Calculated properties

cubic gallium(III) arsenide, substitutional Si on the Ga site next to a vacancy on the As sublattice, q = 0, point group Cs by RPBE at r²SCAN's lattice -> mean distance from Si to 3 As neighbours (for the defect's Si, 64-site cell, one k-point) 2.458 Å